First-principles data

Within r2SCAN+rVV10, the band of the O-H stretch of OH bonded to Al (2 modes per cell) at the reacting site before the step Al-O-H* + HfCl4 → Al-O-HfCl3* + HCl (earlier: AlMe3 monomer binds at O-H and loses Me as CH4, then H2O replaces the grafted group's Me with OH, releasing CH4 (twice)) on α-cristobalite SiO<sub>2</sub>(101) slab bearing 4.9 single silanols (≡Si-OH) per square nanometer of surface (lateral cell size 1.6 nm²) is found to have a mean length of the stretching bonds of 0.956 Å and a Cartesian force constant between the bond's two atoms (along the bond) of 52.0 eV/Å². ZnEt2 adsorbed on fluorinated MgO(111), with 13.1 bridging F per nm² (molecularly adsorbed at 1.09 per nm²) was studied in r2SCAN+rVV10 (remark: not checked against measurements), where its adsorption energy (negative if bound) equals -0.42 eV.